Sr$_3$Al$_3$SiGeNbO$_{14}$ (P3) by PBEsol (remark: doubtful) -> hole effective mass (harmonic mean over directions) 3.067 mₑ
(101) Rh$_5$Hf$_4$Sc surface (P4/mmm), 12.6 Å film by HSE12s (remark: doubtful: it includes the strain energy of another functional's geometry) -> specific surface energy 2.1 J m⁻²
(010) ZnRu$_6$V$_5$ surface (Cmmm), 18.9 Å film by HSE06 (remark: doubtful: it includes the strain energy of another functional's geometry) -> specific surface energy 2.9 J m⁻²
GaAgSr$_2$ (P2$_1$/m) by r2SCAN -> DOS within ~0.4 eV of E$_F$ 0.658 states/eV per atom
Ru$_5$NbTi$_4$ (P4/mmm) by PBEsol -> lowest zone-centre optic mode frequency (negative when imaginary) 66.87 cm^-1
Tl$_3$Tb (Pm-3m) by PBEsol+U (remark: not the ground state) -> DOS within ~0.4 eV of E$_F$ 2.280 states/eV per atom, spin polarization near the Fermi level -80.86 %, maximum site-projected spin moment 6.099 μB
CuMgSi (P31m), neutral antisite Cu on the Si sublattice (Cu$_{\mathrm{Si}}$) (next to 6 Cu and 3 Mg), 27-atom cell by r²SCAN+D3(BJ) -> DOS within ~0.4 eV of E$_F$ 0.343 states/eV per atom
Pu2Ni2Sn (P4/mbm), (100) surface, 7.0 Å film by HISS (remark: not the ground state) -> DOS within ~0.2 eV of E$_F$ 0.367 states/eV per atom, spin polarization near the Fermi level 43.29 %, maximum site-projected spin moment 4.857 μB
SnSrO$_3$ (Imma), Se atom occupying a Sn lattice site (Se$_{\mathrm{Sn}}$), 1 in 6 by HSE06 -> a-axis lattice constant 5.703 angstrom, lattice constant b 8.029 angstrom, c-axis lattice parameter 5.740 angstrom, average bond length at the dopant site (6 nearest neighbors) 2.020 angstrom, change in average atomic volume -0.415 %
Rb4SSe (R-3m), (11-20) surface, 11.0 Å film by r2SCAN -> ionisation energy 3.4 eV
CuCoRuTi$_3$ (P4mm) by r2SCAN -> DOS within ~0.4 eV of E$_F$ 0.854 states/eV per atom
(010) CuYCaTe$_3$ surface (P2$_1$/m), 4.2 Å film by r²SCAN+rVV10+SOC -> computed band gap 1.7 eV
ordered BaSn$_{0.75}$Ge$_{2.25}$ (Cm) by PBEsol -> a-axis lattice constant 11.25 angstrom, lattice constant b 11.16 angstrom, c-axis lattice parameter 8.479 angstrom, density 6.424 g/cm³, average nearest-neighbor distance 2.835 angstrom, β (conventional cell) 130.8 degrees
TiZr$_2$S$_3$Se$_3$, Ta atom occupying a Zr lattice site (Ta$_{\mathrm{Zr}}$) (next to 3 S and 3 Se) in a sheet, 1 in 6 by r2SCAN -> computed largest energy gap near the Fermi level 0.440 eV, computed HOMO-LUMO energy gap ΔE$_{HL}$ 0.000 eV
Zn$_6$S$_5$Se (C2) by PET-OMat-S (machine-learned potential) -> volume 21 Å³/atom
(010) Co$_2$Ge$_3$ surface (C2/c), 4.9 Å film by PBEsol -> work function 4.7 eV
PdIn (Pm-3m), Sb substituting for In, 1 in 16 by MACE-MPA-0 (machine-learned potential) -> energy of substitution 0.6 eV
ordered InSb$_{0.5}$P$_{0.5}$ (P-4m2) by HSE06 (remark: doubtful: it includes the strain energy of another functional's geometry) -> mixing enthalpy with respect to F-43m InP and F-43m InSb 54.06 meV atom⁻¹
TiAlN (I-4m2), Zr substituting for Ti, 1 in 10 by LDA -> DOS within ~0.4 eV of E$_F$ 0.546 states/eV per atom
(101) Ga$_3$NbZr$_4$ surface (I4/mcm), 7.0 Å film by HSE06 -> DOS within ~0.2 eV of E$_F$ 0.711 states/eV per atom
Hf2TiGeO8 (P2/m), neutral F interstitial, 24-atom cell, from the pure elements by MS0 (remark: doubtful: it includes the strain energy of another functional's geometry) -> formation energy 1.8 eV
Nb5GaSb2 (C2/c), neutral Sb vacancy, 32-atom cell by r2SCAN -> mean outward NN displacement Δr around the defect -0.095 angstrom, displacement d$_{max}$ of the most displaced host atom 0.205 angstrom
MoV$_2$B$_4$ (Immm), C atom occupying a B lattice site (C$_{\mathrm{B}}$) (9-fold site), 1 in 20 by LDA -> DOS within ~0.4 eV of E$_F$ 0.427 states/eV per atom
ZnCaSe$_2$ (Cmmm) by r2SCAN -> volume 30 Å³/atom